Computed values

Formula  Space group  Case  Method  Remark  Charge-state 0 formation energy (EF at the VB maximum) [eV]
4H-SiC  P6₃mc  point defect As_Si, Wyckoff site 2a, coordination number 4 with C ligands, mean distance 1.88 Å, optimal growth conditions for this dopant, elemental-referenced chemical potentials 0 eV (As) and -0.59 eV (Si)  r2SCAN with HSE06 band edges + a hydrogenic model with r2SCAN's band mass  not checked against measurements  3.24